Calculated properties

LaInS2 (space group R-3m), at 0.5 GPa by r2SCAN => volume 28.7 Å³ per atom
Ag2 Au1 Ga4 (space group C2/m, #12) by HSE06 => density of states within about 0.2 eV of the Fermi level 0.261 states/eV per atom